Calculated properties

Compound	Case	Functional	Length of the newly formed Si–N bond in the product [Å]
2×1-reconstructed Si(100) surface with each dimer atom capped by a single hydrogen atom	reaction Si-H* + W(NtBu)2(NMe2)2 → Si-NMe2* + WH(NtBu)2(NMe2) (ligand's swap with surface hydrogen), simulation box cross-sectional area: 1.18 nm2	r2SCAN+rVV10	1.73